Crystal & Functional & Grain boundary excess volume [Å] \\
\hline
second atomic structure of the Σ = 27 (115) copper grain boundary & PET-MAD (a learned potential) & 0.329 \\